Computed values

Si, Nb_Si defect, overall spin moment 0 μB when the defect charge is +1, 1 μB when it is 0 | DD-r2SCAN (remark: such values missed their lab check) | Franck–Condon shift dFC in charge state +1, from the geometry of charge state 0: 0.29 eV | Franck–Condon shift dFC in charge state 0, from the geometry of charge state +1: 0.34 eV
a-InGaZnO4, O atom (bonded to 1 In and 2 Ga; 3.41 Å from the defect) at an O vacancy holding one H (charge +1; as H on metal; the missing O was bonded to 1 In and 2 Zn; nearest metals Zn at 2.0 Å, In at 2.1 Å, Zn at 2.3 Å, Ga at 2.8 Å and Ga at 3.0 Å) | LAK on r2SCAN geometries (remark: such values missed their lab check; a learned potential made the glass) | ¹⁷O C_Q: 5.11 MHz
BBr_ads on molybdenum (110) | rev-vdW-DF2 | net Bader charge of the adsorbate: -0.72 e | change in work function due to adsorption of one adsorbate per 1.12 nm²: -0.03 eV | highest-frequency harmonic mode of the adsorbate: 728 cm-1
amorphous SiO2 with 4.1 OH per nm², reaction O-H* + Ru(EtCp)2 → O-Ru(EtCp)* + EtCpH (Ru(EtCp)2 = bis(ethylcyclopentadienyl)ruthenium) at a full inhibitor layer of pivalic acid (bound by tBuCOOH + OH* → C5H9O2* + H2O; 2.8 per nm²), less one molecule per cell,, 1.45 nm² cell | r2SCAN+rVV10 (remark: not checked against measurements; an unconfirmed saddle; one patch of a glass that a learned potential made; the slab has a lower form) | apparent activation energy relative to the separated reactants: 1.10 eV | transition-state energy relative to the adsorbed state: 2.05 eV
beta-Si3N4, Zn_Si defect, lowest formation energy configuration for each q | DD-r2SCAN (remark: not checked against measurements) | relaxation volume of the defect with charge 0: 9.2 Å3
Mo/Ru(0001) (single Mo adatom, 0.25 ML C) | r2SCAN+rVV10 (remark: the added element's arrangement is assumed) | nearest-neighbour distance to C at the preferred adsorption site: 2.01 Å | height above the topmost atom of the clean surface at the most stable adsorption site: 0.80 Å | net atomic charge from Bader analysis at the most stable site: 0.83 e | magnitude of the Hirshfeld atomic spin population N↑ − N↓ of the adatom at the minimum-energy site: 0.00 μ_B
HCl on hydroxylated monoclinic HfO2(001) with 7.6 bridging OH per nm², molecularly adsorbed at 0.95 per nm² | r2SCAN+rVV10 (remark: at best metastable, as a reacted form is lower in r2SCAN+rVV10) | length of the shortest Cl-H···O H-bond, measured from the adsorbate H atom to the acceptor: 1.68 Å | largest Δd(Cl-H) on adsorption: 0.060 Å
clean Cu(111) surface, reaction [C2F3O2]* + Ru(tmm)(CO)3 → [C2F3O2]Ru(tmm)(CO)2* + CO (Ru(tmm)(CO)3 = tricarbonyl(trimethylenemethane)ruthenium) at a full inhibitor layer of CF3COOH (bound by CF3COOH → C2O2F3* + ½ H2; 6.1 per nm²), 1.48 nm² periodic slab model | r2SCAN+rVV10 (remark: not checked against measurements) | ΔE, separated reactants → adsorbed products: 2.24 eV | ΔE_rxn (separated reactants → separated products): 2.37 eV
otherwise H-covered Si(001)-2×1, reaction SbH3(g) → SbH2* + H* (dissociative adsorption; SbH2 goes to the Ge atom and H to the Si atom) at the two atoms of one dimer (bare Si and bare Ge), 2.36 nm² cell | r2SCAN+rVV10 | ZPE shift of the forward reaction barrier, from the adsorbed state: -0.03 eV | ΔE_ZPE of the TS with respect to the separated reactants: 0.03 eV | ΔZPE_ads before reaction: 0.06 eV | zero-point vibrational energy (ZPVE) correction to the reaction energy of the product relative to the separated reactants: 0.08 eV
interstitial hydrogen in amorphous indium zinc oxide (In:Zn = 2:1), charge state -1, H bonded to two In atoms (1.82 and 1.87 Å), closest O 2.56 Å away from H | DFT-r2SCAN (remark: a learned potential made the glass; this method's wavenumbers just missed their lab check) | harmonic ν_max of H: 1763 cm-1 | H Bader charge: -0.44 e
gaseous formaldehyde (HCHO), O atom (bonded to C), isolated, in vacuum | HSE06 ΔSCF on r2SCAN+rVV10 geometries | O 1s BE (vs. E_vac, one-point calibration to experiment): 539.43 eV | O 1s core-level shift with respect to O bound to 2 H atoms in gaseous H2O: -0.47 eV
clean (100)-oriented TiN surface, surface N atom (bonded to 5 Ti, and to Zr of the adsorbate; 0.2 Å above the adsorbate-free surface's top heavy atom) beside intact adsorbed ZrCp(NMe2)3, coverage = 0.86/nm2 | r2SCAN+rVV10 | minimum N–Ti bond length: 2.14 Å | max. N-Ti bond distance: 2.24 Å | N–Zr bond length to the adsorbate: 2.39 Å